Compound; Symmetry; Case; Theory; Remark; Result
Sc5Co2Te; Fmmm, orthorhombic; Ta dopant on a Sc site (Ta(Sc)) (4-fold site), 1 out of 20; PBEsol; -; substitution energy 0.3 eV
Ti4MoIr5; P4/mmm, tetragonal; (110) facet, 8.1 Å thick film; PET-OMAD-S (machine-learned potential); -; surface formation energy 2.5 J/m^2
La2ZnPtO6; R-3, rhombohedral; (11-20) facet, 8.5 Å thick film; r2SCAN; -; E_vac − E_VBM 5.7 eV
Ag4Cd2SnGeS8; Pm; -; PBEsol; -; "reciprocal of the direction-averaged inverse hole effective mass 0.230 mₑ; formation energy referenced to the Pmn21 phases of Ag2CdGeS4 and Ag2CdSnS4 1.974 meV/atom"
Ba4ScNb3O12; Im-3m, cubic; neutral missing Nb atom (v(Nb)), simulation box of 40 atoms; r2SCAN+D3(BJ)-ATM; -; DOS within ~0.4 eV of EF 0.165 states/eV per atom
Ag6GaSn; P4/mmm, tetragonal; Pd dopant on an Ag site (Pd(Ag)) (next to 8 Ag and 4 Ga), 1 out of 24; r2SCAN+rVV10; -; DOS within ~0.4 eV of EF 0.297 states/eV per atom
ScZrBi; I4/mmm, tetragonal; neutral Bi self-interstitial (Bi(i)), simulation box of 30 atoms; BEEF-vdW; -; DOS within ~0.4 eV of EF 0.810 states/eV per atom
PdAuNiSn2; P3m1, trigonal; (11-20) facet, 8.7 Å thick film; LDA; doubtful; DOS within ~0.2 eV of EF 0.517 states/eV per atom
BaSrPdGa; R3m, rhombohedral; -; rev-vdW-DF2; -; "DOS within ~0.2 eV of EF 1.006 states/eV per atom; Fermi velocity averaged over the Fermi surface 3.143 10⁵ m/s"
BaMg2AgIn; I4mm, tetragonal; neutral O at an interstitial site (O(i)), relative to the pure elements, supercell of 45 atoms; LDA; doubtful: it includes the strain energy of another functional's geometry; formation enthalpy -4.1 eV
Rh3NiAl4; P4/mmm, tetragonal; neutral Rh-on-Al antisite (Rh(Al)) (8-fold site), simulation box of 32 atoms; r2SCAN; -; DOS within ~0.4 eV of EF 0.435 states/eV per atom
W6Ag; C2/m, monoclinic; (001) facet, 10.5 Å thick film; HSE06; doubtful: it includes the strain energy of another functional's geometry; surface formation energy 4.5 J/m^2
AsSe2; C2/m; sheet, 1 layer; HSE12s; -; CBM depth below vacuum 4.0 eV
BeCdGe2P4; I-4; Ga substituting for Ge (site 1 of 2), 1 in 10; r2SCAN; -; "lattice constant a 5.442 Å; c 10.74 Å; ⟨d⟩ from the doped site to its 4 NNs 2.375 Å; relative change in volume per atom -0.034 %"
CaB2SnO6; R-3; neutral H interstitial, 40-atom cell; r2SCAN+D3(BJ); doubtful: the result may have an error that comes from the set-up or the analysis; maximum site-projected spin moment 0.135 Bohr magnetons
Fe3Al5; P4/mmm, tetragonal; (110) facet, 10.4 Å thick film; PBEsol; -; surface formation energy 2.1 J/m^2
TiSnS4; Imma, orthorhombic; (110) facet, 7.5 Å thick film; PET-OMat-S (machine-learned potential); -; surface formation energy 0.3 J/m^2
Ga7P2As2Sb3; Cm, monoclinic; neutral missing Sb atom (v(Sb)) (site 1 of 3), simulation box of 42 atoms; r2SCAN; -; "mean outward NN displacement Δr around the defect -0.412 Å; maximum displacement of a host atom from its unrelaxed position 0.647 Å"
TaPtSe5; Cmcm; sheet, 1 layer; PET-OMat-S (machine-learned potential); doubtful: it includes the strain energy of another functional's geometry; ΔEf -0.5 eV atom⁻¹
Rb2Pd3S4; Fddd, orthorhombic; (010) facet, 8.0 Å thick film; HSE03; -; calculated band gap Eg 0.0 eV
CuSO4; P2_1/m, monoclinic; -; r2SCAN+D3(BJ); not the ground state; net magnetization 0.2 Bohr magnetons per atom
Y3Ag2Al; C2/m, monoclinic; -; r2SCAN; -; bulk modulus K 70 GPa
Mg3Pd; -; thin (11-20)-oriented layer, thickness ≈ 12 Å; PBEsol; -; workfunction 3.9 eV
Ni2SiO4 spinel; -; Mn dopant on a Ni site (Mn(Ni)), 1 out of 8; PBEsol; -; substitution energy -1.3 eV
CsIn5S8; C2/m, monoclinic; neutral missing S atom (v(S)) (site 4 of 4), relative to the pure elements, supercell of 28 atoms; HSE06; -; formation enthalpy 2.3 eV
Hf4AuGaN2; P-6m2; (11-20) surface, 8.0 Å film; vdW-DF2; -; workfunction 3.9 eV
Sb2Se2Te; R3m, rhombohedral; Bi dopant on a Sb site (Bi(Sb)) (next to 6 Se), 1 out of 14; rVV10; -; substitution energy -0.3 eV
Sr2IrN2; I4/mmm; (001) surface, 12.4 Å film; HSE06; -; workfunction 1.4 eV
Sc6Sb2P; P-62m, hexagonal; neutral missing Sb atom (v(Sb)), relative to the pure elements, supercell of 27 atoms; HSE06; doubtful: it includes the strain energy of another functional's geometry; formation enthalpy 3.9 eV
HfZrMoZn; F-43m, cubic; neutral H at an interstitial site (H(i)), relative to the pure elements, supercell of 32 atoms; HSE06; doubtful: it includes the strain energy of another functional's geometry; formation enthalpy -0.4 eV
CaCo2As2; P4/nmm, tetragonal; (100) facet, 6.1 Å thick film; LDA; -; "DOS within ~0.2 eV of EF 0.818 states/eV per atom; maximum site-projected spin moment 0.003 Bohr magnetons"
NbZn2Ga; P4/mmm; neutral Ga vacancy, 32-atom cell; r2SCAN+SOC; -; DOS within ~0.4 eV of EF 0.269 states/eV per atom